First-principles data

1. (0001)-oriented hexagonal La2O3 with a hydroxylated surface (OH coverage: 10.0 nm⁻²), band of the O-H stretch of OH bonded to three La (the lower in wavenumber of 2 such; one mode per cell) at the reacting site before the step O-H* + O-HfCl3* → (O)2HfCl2* + HCl (earlier: HfCl4 binds at O-H and loses Cl as HCl), simulation cell of 1.2 nm²: r²SCAN+rVV10 (remark: not checked against measurements; one of several forms of this termination) infrared intensity (per cell, field normal to the surface) 18 km/mol
2. hydroxyl-covered monoclinic HfO2(001) with 7.6 bridged OH groups per nm², band of the bend of OH bonded to two Hf (mixed with the antisymmetric Hf-O stretch of O bonded to three Hf; the 3rd highest in wavenumber of 4 such; 2 modes per cell) at the reacting site after the step O-H* + O-HfCl3* → (O)2HfCl2* + HCl (earlier: HfCl4 binds at O-H and loses Cl as HCl; one surface proton had also moved), simulation cell of 1.1 nm²: r²SCAN+rVV10 (remark: not checked against measurements; the product may have lower forms) infrared intensity (per cell, field normal to the surface) 42 km/mol
3. Si(110) covered with hydrogen except at the reacting site, band of the Ge-Cl stretch of Cl bonded to Ge (one mode per cell) at the reacting site after the step SiH2Cl2(g) → SiH2Cl* + Cl* (at two bonded surface atoms (bare Ge and bare Ge)), simulation cell of 1.3 nm²: r²SCAN+rVV10 (remark: not checked against measurements; the product may have lower forms; less sure, as it couples to atoms that were held) infrared intensity (per cell, field normal to the surface) 6.0 km/mol
4. bare Mo(110), band of the antisymmetric W-F stretch of F bonded to Mo and W (2 modes per cell) at the reacting site before the step WF5* → WF4* + F* (earlier: WF6 dissociates at its bond to F), 1.1 nm² cell: r²SCAN+rVV10 (remark: not checked against measurements) infrared intensity (per cell, field normal to the surface) 0.3 km/mol
5. α-cristobalite SiO2(101) with 4.9 single silanols per nm², band of the Si-O stretch of OH bonded to Si (mixed with the bend of OH bonded to Si; motion of the slab's own bonds; the lower in wavenumber of 2 such; one mode per cell) at the reacting site after the step O-H* + HfCp2Cl2 → O-Hf(C5H5)2Cl* + HCl, 1.6 nm² cell: DFT-PBEsol (remark: not checked against measurements; the product may have lower forms; rough, from few k-points) infrared intensity (per cell, summed over both in-plane directions) 43 km/mol
6. a-InGaZnO4 terminated by OH at an areal density of 6.9 nm⁻², band of the Ga-O stretch of OH bonded to Ga (the higher in wavenumber of 2 such; one mode per cell) at the reacting site before the step O-H* + SiMe3(NMe2) → O-SiMe3* + HNMe2, simulation cell of 1.2 nm²: DFT-PBEsol (remark: not checked against measurements; one small patch, and a learned potential made the glass; rough, from few k-points) infrared intensity (per cell, summed over both in-plane directions) 79 km/mol
7. β-Si3N4(0001) with no adsorbed species, band of the antisymmetric C-H stretch of CH3 bonded to N (the 3rd highest in wavenumber of 3 such; one mode per cell) at the reacting site after the step SiMe3(NMe2) → SiMe3* + NMe2*, simulation cell of 1.5 nm²: r²SCAN+rVV10 (remark: not checked against measurements; the product may have lower forms) infrared intensity (per cell, field normal to the surface) 4.8 km/mol
8. Si0.5Ge0.5(100)-(2×1):H (one H bonded to each dimer atom), band of the Ge-H stretch of GeH bonded to Ge and two Si (one mode per cell) at the reacting site after the step Si-H* + Hf(NEtMe)4 → Si-Hf(NEtMe)3* + HNEtMe, simulation cell of 1.2 nm²: rev-vdW-DF2 (remark: not checked against measurements; one random arrangement of the alloy; the product may have lower forms) infrared intensity (per cell, field normal to the surface) 26 km/mol
9. bare monoclinic WO3(001), band of the antisymmetric Hf-Cl stretch of Cl bonded to Hf (one mode per cell) at the reacting site after the step HfCl4 → HfCl3* + Cl*, 1.1 nm² cell: r²SCAN+rVV10 (remark: not checked against measurements; the product may have lower forms) infrared intensity (per cell, field normal to the surface) 18 km/mol
10. bare (110)-oriented W, band of the C-C stretch of CH3 bonded to C (mixed with the rock of CH3 bonded to C; skeletal bend at S bonded to C and three W; one mode per cell) at the reacting site after the step EtSH → SEt* + H* (EtSH dissociates at a bond to H), simulation cell of 1.1 nm²: r²SCAN+rVV10 (remark: not checked against measurements; the product may have lower forms) infrared intensity (per cell, field normal to the surface) 1.4 km/mol
11. otherwise H-covered 3C-SiC(001)-2×1, band of the bend of SiH bonded to two C and Si (the lower in wavenumber of 2 such; one mode per cell) beside the reacting site before the step C2H2(g) → C2H2* (at the two atoms of one dimer (bare Si and bare Si)), simulation cell of 1.5 nm²: r²SCAN+rVV10 (remark: not checked against measurements; less sure, as it couples to atoms that were held) infrared intensity (per cell, field normal to the surface) 0.4 km/mol
12. Ge(100)-(2×1), with one SH and one H on each dimer, and every SH on the same side of the row, band of the bend of SH bonded to Ge (the lower in wavenumber of 2 such; one mode per cell) at the reacting site before the step S-H* + HfCl4 → S-HfCl3* + HCl, 1.3 nm² cell: DFT-PBEsol (remark: not checked against measurements; rough, from few k-points) infrared intensity (per cell, summed over both in-plane directions) 60 km/mol
13. hydroxylated α-Al2O3(0001) with a bridging OH density of 15.3 nm⁻², band of the Al-O stretch of OH bonded to two Al (one mode per cell) at the reacting site before the step O-HfCl3* + H2O → O-HfCl2(OH)* + HCl (earlier: HfCl4 binds at O-H and loses Cl as HCl), simulation cell of 1.4 nm²: DFT-PBEsol (remark: not checked against measurements; less sure, as it couples to atoms that were held; rough, from few k-points) infrared intensity (per cell, summed over both in-plane directions) 270 km/mol
14. AlN(10-10), with one OH on each top Al and one H on each top N, band of the symmetric N-C stretch of CH3 bonded to N (mixed with the rock of CH3 bonded to N; 3 modes per cell) at the reacting site after the step O-H* + Hf(NMe2)4 → O-Hf(NMe2)3* + HNMe2, 0.9 nm² cell: DFT-PBEsol (remark: not checked against measurements; the product may have lower forms) infrared intensity (per cell, field normal to the surface) 25 km/mol
15. bare (0001)-oriented Ru, band of the antisymmetric deformation of CH3 bonded to three Ru (4 modes per cell) at the reacting site before the step AlMe2* → AlMe* + Me* (earlier: AlMe3 monomer dissociates at its bond to Me), simulation cell of 1.0 nm²: rev-vdW-DF2 (remark: not checked against measurements; one Me had left the Al atom beforehand, which the equation doesn't show; other bonds also changed, which the equation doesn't show) infrared intensity (per cell, field normal to the surface) 0.0 km/mol